First-principles data

RPBE gives interstitial C at the coincidence interface of tetragonal MoSi2(110) with Ru(0001) (1.24 nm² of interface per solute atom, supercell with 7:19 surface cells, rotation angle 4.2°, in-plane strains in Ru of 1.6% and 1.3%) (remark: the same calculation in r2SCAN missed its lab check; an idealized interface, with no sites tried inside the Ru; the conductor would break within itself first) an effect of solute on work of separation, per solute atom, Rice-Wang (positive = cohesion-enhancing, negative = embrittling), Ru-side fracture surface carrying the solute of -0.96 eV.